Calculated properties

Formula	Symmetry	Functional	Strongest infrared line [cm-1]	Strongest infrared line's intensity [km/mol]	Total infrared intensity [km/mol]	Highest polar longitudinal frequency [cm-1]
cryolite-type Na₃GaF₆	-	DFT-r2SCAN	480	221	1742	565
Ta2Rh2GaSb	I-42d	DFT-r2SCAN	227	800	2435	268
KBO₂	R3̄c	DFT-r2SCAN	1427	1061	2362	1513
SeS	P1	r2SCAN+rVV10 and r2SCAN	201	16.4	43.4	436
IrTaO4	I41md	DFT-r2SCAN	449	1042	5611	837
CuGa₅S₈	C2	DFT-r2SCAN	313	688	4123	409
BaAgP	P63/mmc	r2SCAN+rVV10 and r2SCAN	215	790	1204	261
TaCl₄	C2/m	r2SCAN+rVV10 and r2SCAN	364	272	666	409
Sr₃BCNCl₂	Pnma	DFT-r2SCAN	1534	2572	5220	1593
half-Heusler TiCoAs	-	DFT-r2SCAN	289	1927	2177	361
Sr₂BiCrO₆	C2/m	r2SCAN+U and HSE06	542	1509	8662	699
CdSb₂O₆	P3̄1m	DFT-r2SCAN	525	2792	5580	698
Sr₂Hf₃S₈	C2/m	r2SCAN+rVV10 and r2SCAN	165	2151	6945	363
La₄Al₆O₁₅	C2/c	DFT-r2SCAN	711	1406	18436	919
BiCuOS	P4/nmm	DFT-r2SCAN	100	1284	4106	517
CaAl4S7	Pmn21	DFT-r2SCAN	448	699	5494	544